PbSiP2 in P3m1, -1.6% biaxial strain in the (0001) plane
functional: HSEsol
remark: doubtful: the step to a band edge, which was taken from another method's bands, may not hold here
calculated band gap: 0.49 eV

ScSi2TaO8 in I-4m2
functional: GGA-PBE
calculated band gap: 3.72 eV

wurtzite CdO
functional: HSE
calculated band gap: 1.12 eV
observed: CdO (Fm-3m): optical gap 2.2 eV

ZrGeO4 in #115
functional: r²SCAN
calculated band gap: 1.70 eV